First-principles data

monoclinic HfO2 (space group P21/c), Pb on Hf's site, net spin 0 μB at charge 0 and 1 μB at charge -1 / HISS (remark: one charge is never the lowest (negative U); such values missed their lab check) / relaxation energy (charge 0, from the geometry of charge -1): 1.29 eV / Huang Rhys factor (charge 0, from the geometry of charge -1): 22 / effective phonon energy (charge 0, along the 0/-1 configuration coordinate): 54 meV / relaxation energy (charge -1, from the geometry of charge 0): 1.33 eV / Huang Rhys factor (charge -1, from the geometry of charge 0): 25 / effective phonon energy (charge -1, along the 0/-1 configuration coordinate): 49 meV
alpha-quartz SiO₂, As_O, spin-polarized, total moment 0 μB at charge state +1 and 1 μB at charge state 0 / HISS (remark: the spin is unsure; a lower state was found; such values missed their lab check) / relaxation energy (charge +1, from the geometry of charge 0): 1.00 eV / Huang Rhys factor (charge +1, from the geometry of charge 0): 34 / effective phonon energy (charge +1, along the +1/0 configuration coordinate): 21 meV / relaxation energy (charge 0, from the geometry of charge +1): 1.16 eV / Huang Rhys factor (charge 0, from the geometry of charge +1): 39 / effective phonon energy (charge 0, along the +1/0 configuration coordinate): 23 meV